Cd₂HgSnS₄ (No. 25) | GGA-PBEsol (remark: without LO-TO splitting) | highest phonon wavenumber at q = 0 (without LO–TO splitting): 274 cm^-1